r2SCAN+rVV10 gives GeBrI [C2/m] a lowest zone-centre optic mode frequency (negative when imaginary) of 32.71 cm^-1.

r²SCAN gives BiTi₂ [I4/mmm] (+3% biaxial (100) strain at constant perpendicular cell length) a lowest zone-centre optic mode frequency (negative when imaginary) of 69.48 cm^-1.

r²SCAN predicts that NaCsGe₂H₆ [Pm] (remark: doubtful: two programs disagree under PBEsol) has a lowest zone-centre optic mode frequency (negative when imaginary) of -72.95 cm^-1.

GGA-PBEsol predicts that ZrAgGa2 [P4/mmm] has a lowest zone-centre optic mode frequency (negative when imaginary) of 95.21 cm^-1, a phonon-limited basal-plane resistivity at room temperature of 18.92 uOhm cm, a 300 K lattice-scattering resistivity along c of 11.65 uOhm cm, a dimensionless electron–phonon coupling λel-ph of 0.300 and a mean free path of electrons at room temperature of 10.25 nm.